Computed values

## rhombohedral Zn3CdMg2O6 (R3, no. 146), uniaxial [0001] strain of -1.2%
GGA-PBEsol results
remark: without LO-TO splitting
highest phonon wavenumber at q = 0 (without LO–TO splitting): 584 cm⁻¹

## ZnInAl (P4mm)
GGA-PBEsol results
remark: without LO-TO splitting
highest phonon wavenumber at q = 0 (without LO–TO splitting): 272 cm⁻¹